r2SCAN + dilute-defect thermodynamics run on NbSi2 (space group P6222, No. 180), Si excess of 0.2 at.% (remark: this method missed its lab check on diffusion in compounds; a lower path may exist) finished: c-axis effective activation energy for diffusion mediated by Nb vacancies at 300 °C, E_f + E_m = 4.95 eV, Q_eff ∥ c (300 °C, Si antisite-vacancy pair, formation + migration) = 3.98 eV, effective activation energy for divacancy-mediated diffusion along the c axis at 300 °C (formation + migration) = 6.03 eV